Calculated properties

Task: estimate the rev-vdW-DF2 result for the band of the O-H stretch of OH bonded to Ga (2 modes per cell) at the reacting site before the step Ga-O-H* + HfCl4 → Ga-O-HfCl3* + HCl (earlier: GaMe3 binds at O-H and loses Me as CH4, then H2O replaces the grafted group's Me with OH, releasing CH4 (twice)) on α-cristobalite SiO2(101) with a single-silanol density of 4.9 nm⁻² (1.6 nm² surface cell) (remark: not checked against measurements).
Answer: IR intensity per cell with the field normal to the surface 33 km/mol

Task: estimate the r²SCAN+rVV10 result for the band of the Si-N stretch of NH2 bonded to Si (one mode per cell) at the reacting site after the step N-H* + N-HfCl3* → (N)2HfCl2* + HCl (earlier: HfCl4 binds at N-H and loses Cl as HCl) on β-Si3N4(0001) functionalized with NH2 at 6.0/nm² and NH at 6.0/nm² (1.5 nm² surface cell) (remark: not checked against measurements; the product may have lower forms).
Answer: IR intensity per cell with the field normal to the surface 71 km/mol

Q: What does rev-vdW-DF2 give for the band of the symmetric B-H stretch of BH2 bonded to C and Si (one mode per cell) at the reacting site after the step BH3(g) → BH2* + H* (at the two atoms of one dimer (bare Si and bare C)) on bare Si(001)-2×1 (2.4 nm² surface cell) (remark: not checked against measurements; the product may have lower forms)?
A: The IR intensity per cell with the field normal to the surface is 24 km/mol.